Within DFT-LDA, Pt2Si2S5O in Cm (remark: doubtful: it includes the strain energy of another functional's geometry) is found to have an energy of mixing from PtSiS3 and PtSiO3 in the C2/m structure of -16.28 meV/atom.
Within DFT (PBEsol), KLi2P in Pmmn, no. 59 is found to have a volume of 21.2 Å³/atom.
B19 MoRh was studied in RPA@r2SCAN, where its energy of formation equals -0.21 eV/atom.
Within PET-OMAD-S (machine-learned potential), HfPdCuIn in F-43m is found to have a shear modulus (Hill average) of 42.29 GPa, a Young's modulus (Hill average) of 115.1 GPa, an elastic constant C11 of 163.9 GPa, an elastic constant C12 of 125.2 GPa, an elastic constant C44 of 70.85 GPa and a Poisson's ratio (Hill average) of 0.361.
SrPtO3 in Cmcm, no. 63 was studied in MACE-MPA-0 (machine-learned potential), where its lowest optical phonon at the zone centre (negative if imaginary) equals 80.69 cm⁻¹.
Within r2SCAN+SOC, TaHfWMo in P4mm is found to have a density of states within about 0.2 eV of the Fermi level of 1.172 states/eV per atom and a mean Fermi velocity of 4.628 10⁵ m/s.
Within DFT (PBEsol), TaMo5 in P2/m (+2% uniaxial strain along [100], other dimensions held) (remark: doubtful: it relaxed to a cell whose proportions differ from the given one's by over 8%) is found to have a lowest optical phonon at the zone centre (negative if imaginary) of 157.4 cm⁻¹.
TlSbF6 in R-3m (+4.5% shear strain between [1-100] and [11-20]) was studied in r2SCAN meta-GGA (remark: doubtful: two programs disagree under PBEsol), where its shortest distance from Tl to its first shell of neighbours equals 2.852 Å and its longest distance from Tl to its first shell of neighbours equals 3.158 Å.
Within DFT-LDA, FeCu2Ga4 in I4/mmm, no. 139 (lattice fixed to that of FeCu2Al4) is found to have a density of states within about 0.2 eV of the Fermi level of 0.521 states/eV per atom, a spin polarisation near the Fermi level of -36.46 % and a largest spin moment on one atom of 0.729 μB.
Sn2Sc2Te5 in P-3m1, no. 164 was studied in HSE06 hybrid DFT, where its computed smallest direct gap equals 0.860 eV.
Cs2SnCl5I in I4mm, no. 107 was studied in N12, where its volume equals 36.3 Å³/atom.
Within DFT (PBEsol), CoCu8 in I4/mmm is found to have a density of states within about 0.2 eV of the Fermi level of 0.713 states/eV per atom, a spin polarisation near the Fermi level of -56.62 %, a shear modulus (Hill average) of 63.16 GPa, a Young's modulus (Hill average) of 168.9 GPa, an elastic constant C11 of 282.2 GPa and an elastic constant C12 of 84.37 GPa.
Within OFR2, BaLaSc2O6 in Fm-3m, no. 225 is found to have a volume of 13.7 Å³/atom.
BaCdSnO4 in Pmc21, no. 26 was studied in r2SCAN+D3(BJ), where its hole mass (harmonic mean over directions) equals 2.707 m_e.
PtAg in P-6m2, no. 187 was studied in TPSS, where its density of states within about 0.2 eV of the Fermi level equals 0.411 states/eV per atom and its mean Fermi velocity equals 8.532 10⁵ m/s.
Al3GaO4 in C2, no. 5 was studied in r2SCAN+D3(BJ)-ATM, where its hole mass (harmonic mean over directions) equals 1.117 m_e, its highest zone-centre vibration of the computed cell equals 737.4 cm⁻¹ and its energy of mixing from GaO and AlO in the Immm structure equals -32.05 meV/atom.